Calculated properties

compound; space group; system; functional; result
molybdenum hemicarbide; Pbcn; vacancy-mediated Nb diffusion, on the Mo site, paired with a V_Mo, axes a < c < b; r2SCAN; "Bader atomic charge of niobium in the transition-state configuration 1.33 e; magnetic moment of Nb at the transition state 0 μB; V_rel (saddle point) -0.5 Å3; d_min(Nb-C) at the TS 2.12 Å"
Nb single atom + 21.8° 5/7 tilt GB (N-N bonds) in free-standing h-BN monolayer; -; at the site where it settles coming from above; r2SCAN+rVV10; "Q_B(Nb) 0.23 e; μ_Nb (Hirshfeld) 4.28 μB; net spin magnetization 5 μB; r_min(Nb–N) 2.32 Å"